{"compound": "Ba3ScPb2O9", "space_group": "P-3m1", "system": "substitutional cadmium impurity at the lead site, 1 in 4", "method": "r²SCAN+rVV10", "average DOS within approximately ±0.4 eV of the Fermi level [states/eV per atom]": 0.684}
{"compound": "Ge3C2", "space_group": "Imm2", "method": "AM05", "average DOS within approximately ±0.4 eV of the Fermi level [states/eV per atom]": 0.068}